First-principles data

Compound & Symmetry & System & Method & Remark & Electron affinity [eV] \\
\hline
InGaSe2 & R3m & sheet, 1 layer & r2SCAN+D3(BJ) & doubtful & 4.02 \\